Calculations on a neutral Cu monovacancy (V_Cu) in Ag₂CuPO₄ (P1) (32-site supercell, all Δμ = 0 relative to the elemental phases) with r2SCAN yield a defect formation energy of 0.73 eV.

With PET-OMat-S (machine-learned potential), we obtain for a neutral In monovacancy (V_In) (11-fold site) in ZrPtIn₅ (P4/mmm) (28-site supercell, all Δμ = 0 relative to the elemental phases) a defect formation energy of 0.27 eV.

With PBEsol, we obtain for neutral F in an interstitial position (Fᵢ) in RbInP (C2/m) (36-site supercell, all Δμ = 0 relative to the elemental phases) a defect formation energy of -3.26 eV.

Calculations on a neutral Zr monovacancy (V_Zr) (site 1 of 2) in Zr₂TiNb₃N₆ (P3m1) (48-site supercell, all Δμ = 0 relative to the elemental phases) with r2SCAN yield a defect formation energy of 3.03 eV.

With HSE06, we obtain for a neutral Mo monovacancy (V_Mo) in Ta₃Mo₂ (I4/mmm) (supercell of 25 atoms, under molybdenum-rich conditions) (remark: doubtful: it includes the strain energy of another functional's geometry) a defect formation energy of 3.36 eV.

With r2SCAN+rVV10, we obtain for a neutral Mn-on-Cu antisite in MnCuZn6 (P4/mmm) (32-atom cell, from the pure elements) (remark: doubtful: it includes the strain energy of another functional's geometry) a defect formation energy of -0.06 eV.

With HSE06, we obtain for a neutral Ga-on-Sb antisite defect (Ga_Sb) in GaGeSb (R-3m) (24-site supercell, all Δμ = 0 relative to the elemental phases) (remark: doubtful: it includes the strain energy of another functional's geometry) a defect formation energy of 1.22 eV.

Calculations on a neutral O monovacancy (V_O) in SrTaNO₂ (I4cm) (40-site supercell, all Δμ = 0 relative to the elemental phases) with rVV10 (remark: doubtful: it includes the strain energy of another functional's geometry) yield a defect formation energy of 6.40 eV.

Calculations on neutral Cu in an interstitial position (Cuᵢ) in Li₂MgGeTe₄ (I-4) (32-site supercell, all Δμ = 0 relative to the elemental phases) with AM05 (remark: doubtful: it includes the strain energy of another functional's geometry) yield a defect formation energy of 1.19 eV.

Calculations on neutral H in an interstitial position (Hᵢ) in Sc₈C₃N (R-3m) (48-site supercell, all Δμ = 0 relative to the elemental phases) with GAM (remark: doubtful: it includes the strain energy of another functional's geometry) yield a defect formation energy of -0.50 eV.

Calculations on a neutral Pt-on-Sb antisite in PtSiSb (Pbca) (24-atom cell, from the pure elements) with r2SCAN yield a defect formation energy of 1.45 eV.

Calculations on a neutral Ga-on-Cu antisite defect (Ga_Cu) (site 2 of 2) in ordered CuGa₀.₅Al₀.₅O₂ (Pmma) (32-site supercell, all Δμ = 0 relative to the elemental phases) with HSE06 (remark: doubtful: it includes the strain energy of another functional's geometry) yield a defect formation energy of 0.87 eV.